{"formula": "scandium iodide (ScI3)", "case": "sheet", "xc": "HSE06", "a [angstrom]": 7.307, "height difference Δz between the highest and lowest atoms [angstrom]": 3.340}
{"formula": "SrAgO2", "sg": "C2/m", "xc": "r2SCAN", "a [angstrom]": 7.242, "b-axis length [angstrom]": 9.522, "c lattice constant [angstrom]": 3.591, "calculated density [g cm⁻³]": 6.102, "mean nearest-neighbour (NN) spacing [angstrom]": 2.175, "conventional-cell β [°]": 90.71}